First-principles data

Task: estimate the HSE06+D3(BJ) result for Hf2VS2Se4 (space group Cm).
Answer: largest local magnetic moment (spin contribution) 1.710 μB

Task: estimate the MN15-L result for cuprous ferrite (space group P6_3/mmc) (FM configuration).
Answer: largest local magnetic moment (spin contribution) 4.198 μB
In the lab, CuFeO2 (delafosite, R-3m) shows an ordered moment of 4.4 μB (for Fe).

Task: estimate the HSEsol result for TmCsTe2 (space group R-3m) (cell parameters taken from TmTlTe2).
Answer: largest local magnetic moment (spin contribution) 1.978 μB

Q: What does AM05+SOC give for CsMnF6 (space group R-3m)?
A: The largest local magnetic moment (spin contribution) is 1.839 μB and the highest atom-resolved orbital moment m_L in absolute value is 0.094 μB.